Computed values

r2SCAN meta-GGA run on CaLu2O4 (space group Fd-3m, cubic) finished: low-frequency dielectric constant = 12.9
r²SCAN and PBEsol+U run on FeON (space group I4/mmm, tetragonal) finished: low-frequency dielectric constant = 35.1
r²SCAN and r²SCAN+rVV10 run on GaGeSbSe (space group P3m1, trigonal) finished: low-frequency dielectric constant = 12.4
r2SCAN meta-GGA run on CsBeF3 (space group Pnma) finished: low-frequency dielectric constant = 5.1
PBEsol+U run on CrF3 (space group R-3c, rhombohedral) finished: low-frequency dielectric constant = 5.8
r²SCAN+U and HSE06 run on La3Mo2O10 (space group P1, triclinic) finished: low-frequency dielectric constant = 23.8
r2SCAN meta-GGA run on Hg2CdO2(SeO4) (space group P-1, triclinic) finished: low-frequency dielectric constant = 9.1
r2SCAN meta-GGA run on SrHCl (space group P4/nmm, tetragonal) finished: low-frequency dielectric constant = 8.6
r²SCAN and r²SCAN+rVV10 run on ZrTeSe4 (space group P2/m, monoclinic) finished: low-frequency dielectric constant = 60.0
r2SCAN meta-GGA run on delafossite CuRhO2 (space group R-3m, rhombohedral) finished: low-frequency dielectric constant = 11.3
r²SCAN and HSE06 run on Gd2W4O15 (space group P21/c, monoclinic) finished: low-frequency dielectric constant = 8.1
r2SCAN meta-GGA run on Ca2(CN2)F2 (space group P-3m1, trigonal) finished: low-frequency dielectric constant = 7.1
r2SCAN meta-GGA run on MgCdS2 (space group R3m, rhombohedral) finished: low-frequency dielectric constant = 7.5
r2SCAN meta-GGA run on K3Na(SeO4)2 (space group C2/c) finished: low-frequency dielectric constant = 6.6
r2SCAN meta-GGA run on Ba4RhSbO8 (space group Cmmm, orthorhombic) finished: low-frequency dielectric constant = 14.8
r2SCAN meta-GGA run on Dion–Jacobson layered perovskite CsBa2Nb3O10 finished: low-frequency dielectric constant = 131.0
r²SCAN+rVV10 and HSE06 run on C16H12Cl2CoN8 (space group P-1, triclinic) finished: low-frequency dielectric constant = 3.6
r²SCAN+U and HSE06 run on Sr3Fe2TeO9 (space group P-3c1) (remark: has imaginary modes) finished: low-frequency dielectric constant = 22.7
r²SCAN+U and HSE06 run on Co-1212 (Sr2YCu2CoO7) finished: low-frequency dielectric constant = 15.1
r²SCAN and r²SCAN+rVV10 run on Rb2Hg3Se4 (space group Ibam, orthorhombic) finished: low-frequency dielectric constant = 25.7
r²SCAN+U and HSE06 run on MnScO3 (space group P63cm, hexagonal) finished: low-frequency dielectric constant = 15.7
r2SCAN meta-GGA run on Mg2ZnBN3 (space group P63/mmc) finished: low-frequency dielectric constant = 8.4
r²SCAN and HSE06 run on Ba2ScRuO6 (space group Fm-3m) finished: low-frequency dielectric constant = 30.3
r²SCAN+U and HSE06 run on Ca2MnO4 (space group Cmce, orthorhombic) finished: low-frequency dielectric constant = 21.6